Calculated properties

crystal; space group; case; method; remark; result
tetragonal GeO₆SiSr₂; P4/mmm; 1 + 1 superlattice; rigid-ion Morse (force field); -; "shear modulus (Hill average) 98.27 GPa; Young's modulus (Hill average) 254.6 GPa; Poisson's ratio (Hill average) 0.295; longitudinal speed of sound in a polycrystal 7.705 km/s; transverse speed of sound in a polycrystal 4.151 km/s; elastic Debye temperature 623.6 K"
monoclinic Al₂CoNiTi; Pc; 2 + 2 superlattice; EAM (force field); doubtful: it relaxed to a cell whose proportions differ from the given one's by over 8%; "shear modulus (Hill average) 40.04 GPa; Young's modulus (Hill average) 105.4 GPa; Poisson's ratio (Hill average) 0.317; longitudinal speed of sound in a polycrystal 5.482 km/s; transverse speed of sound in a polycrystal 2.840 km/s; elastic Debye temperature 386.5 K"
trigonal BeCa₂H₂MgSb₂; P3m1; 1 + 1 superlattice; PET-MAD-S 1.6 (machine-learned potential); -; "shear modulus (Hill average) 26.33 GPa; Young's modulus (Hill average) 65.93 GPa; elastic constant C11 90.24 GPa; elastic constant C12 36.61 GPa; elastic constant C13 23.05 GPa; elastic constant C33 63.00 GPa"
trigonal Cd₂SSe; P3m1; 2 + 2 superlattice; PET-OMAD-S (machine-learned potential); -; "shear modulus (Hill average) 15.71 GPa; Young's modulus (Hill average) 43.03 GPa; Poisson's ratio (Hill average) 0.370; longitudinal speed of sound in a polycrystal 3.793 km/s; transverse speed of sound in a polycrystal 1.725 km/s; elastic Debye temperature 194.4 K"
hexagonal As₂CdFr₂Zn; P-6m2; 2 + 2 superlattice; HSE06; -; "shear modulus (Hill average) 16.57 GPa; Young's modulus (Hill average) 41.48 GPa; elastic constant C11 69.68 GPa; elastic constant C12 27.86 GPa; elastic constant C13 6.99 GPa; elastic constant C33 42.41 GPa"
monoclinic As₂LaTe₂Y; P2₁/m; 2 + 2 superlattice; PET-MAD-S 1.6 (machine-learned potential); -; "shear modulus (Hill average) 31.31 GPa; Young's modulus (Hill average) 78.94 GPa; Poisson's ratio (Hill average) 0.261; longitudinal speed of sound in a polycrystal 3.905 km/s; transverse speed of sound in a polycrystal 2.221 km/s; elastic Debye temperature 243.2 K"
tetragonal HfNi₂Si₄Zr; P4mm; -; MACE-MPA-0 (machine-learned potential); -; "shear modulus (Hill average) 89.24 GPa; Young's modulus (Hill average) 219.4 GPa; elastic constant C11 243.6 GPa; elastic constant C12 94.87 GPa; elastic constant C13 100.7 GPa; elastic constant C33 159.2 GPa"
Hf2Zr2MnFe3; P4mm; 2 + 2 superlattice; MACE-MPA-0 (machine-learned potential); -; "shear modulus (Hill average) 71.55 GPa; Young's modulus (Hill average) 183.2 GPa; highest zone-centre vibration of the computed cell 249.3 cm⁻¹; Poisson's ratio (Hill average) 0.281; longitudinal speed of sound in a polycrystal 4.843 km/s; transverse speed of sound in a polycrystal 2.674 km/s"
tetragonal Co₃MoPt₄; I4/mmm; -; PET-OMat-S (machine-learned potential); -; "shear modulus (Hill average) 102.7 GPa; Young's modulus (Hill average) 260.5 GPa; elastic constant C11 286.8 GPa; elastic constant C12 159.3 GPa; elastic constant C13 133.1 GPa; elastic constant C33 267.4 GPa"
monoclinic BiBr₂SbSr₄; P2₁/m; 2 + 2 superlattice; PET-OMat-S (machine-learned potential); -; "shear modulus (Hill average) 10.85 GPa; Young's modulus (Hill average) 27.67 GPa; Poisson's ratio (Hill average) 0.275; longitudinal speed of sound in a polycrystal 2.774 km/s; transverse speed of sound in a polycrystal 1.545 km/s; elastic Debye temperature 151.8 K"
cubic CdCoInNi; F-43m; -; PET-OMat-S (machine-learned potential); not the ground state; "shear modulus (Hill average) 37.47 GPa; Young's modulus (Hill average) 101.2 GPa; elastic constant C11 129.7 GPa; elastic constant C12 104.3 GPa; elastic constant C44 74.36 GPa; highest zone-centre vibration of the computed cell 192.9 cm⁻¹"
orthorhombic AsHf₄PSc₂; Amm2; 1 + 1 superlattice; SevenNet-l3i5 (machine-learned potential); -; "shear modulus (Hill average) 38.44 GPa; Young's modulus (Hill average) 103.6 GPa; highest zone-centre vibration of the computed cell 287.0 cm⁻¹; Poisson's ratio (Hill average) 0.348; longitudinal speed of sound in a polycrystal 4.199 km/s; transverse speed of sound in a polycrystal 2.028 km/s"